Compound	Space group	Case	Functional	Remark	CBM effective mass [m_e]
ZrGeO4	P4/nbm	+2% biaxial strain in the (001) plane, other dimensions held	r2SCAN	doubtful	1.80
potassium hexafluoroosmate(V) (KOsF6)	R-3	-	vdW-DF-cx	doubtful	5.86
SBN50 (BaSrNb4O12)	P2/m	+2.4% biaxial strain in the (100) plane	r2SCAN	-	0.81
Pb4H6Cl10Si4	P-1	-	rVV10	-	0.72